DFT results

Ba2BiMgSb (Cmc2_1, #36) by r2SCAN+rVV10 → rms displacement along one axis at 298 K (Ba) 0.126 Å, rms displacement along one axis at 298 K (Mg) 0.125 Å, rms displacement along one axis at 298 K (Bi) 0.123 Å, rms displacement along one axis at 298 K (Sb) 0.107 Å
F9Ir2Pd (P321, #150) by r2SCAN meta-GGA → nearest neighbours (Ir–F) 1.93 Å, nearest neighbours (Pd–F) 2.20 Å
FGeO4P (Pnma, #62), holes by HSE06 + spin-orbit coupling → highest power factor over relaxation time (300 K) 17 ×10¹⁰ W/(m K² s), highest power factor over relaxation time (600 K) 25 ×10¹⁰ W/(m K² s), highest power factor over relaxation time (900 K) 27 ×10¹⁰ W/(m K² s)
Ag4Ge2HgS7 (Cc, #9) by r2SCAN meta-GGA (remark: signs depend on the cell's orientation) → second-harmonic coefficient (d33) -39.5 pm/V, second-harmonic coefficient (d11) 39.3 pm/V, second-harmonic coefficient (d12) -31.8 pm/V, second-harmonic coefficient (d31) 28.2 pm/V, second-harmonic coefficient (d32) -3.37 pm/V, second-harmonic coefficient (d13) 1.88 pm/V
Au2Sn2Sr (P4/nmm, #129) by r2SCAN meta-GGA → percent change of axes for 1 percent of volume (a) 0.47, percent change of axes for 1 percent of volume (c) 0.07
B2 AuMg (Pm-3m, #221) by PBEsol + spin-orbit coupling → root mean square Fermi speed 1.31 ×10⁶ m/s, coupling weighted logarithmic mean phonon energy 7.3 meV, coupling weighted root mean square phonon energy 13 meV, lambda times mean square phonon energy 69 meV², phonon energy below which half of lambda lies 6.5 meV, highest phonon energy 34 meV
Hf2SeS3 (P-3m1) by r2SCAN and r2SCAN+rVV10 → highest polar longitudinal frequency 319 cm-1
SSb2Te2 (R-3m, #166), electron transport by HSE06 + spin-orbit coupling → Seebeck coefficient at 900 K (doping 1e+18 per cm³) -73 μV/K, Seebeck coefficient at 900 K (doping 1e+19 per cm³) -206 μV/K, Seebeck coefficient at 900 K (doping 1e+20 per cm³) -142 μV/K